## K3TlTh2S6 [C2/m]
r²SCAN results
r2SCAN gap without the coupling: 1.80 eV

## orthorhombic ScVNi2Sn2 [Pmn2_1]
r²SCAN results
volume: 17.5 Å³ per atom